First-principles data

formula; space group; system; functional; result; measured
SmCsGeSe4; P212121; -; MS2; formation energy per atom -1.2 eV atom⁻¹; -
FeNbSb half-Heusler; -; -; B3LYP; K0 169 GPa; -
AuHf; P4/nmm; -; r²SCAN, corrected for spin-orbit coupling; formation energy per atom -0.6 eV atom⁻¹; -
chalcopyrite SnCdP2; I-42d; geometry: r2SCAN-rVV10; DFT-HSE06; calculated band gap 1.2 eV; band gap 1.17 eV (chalcopyrite)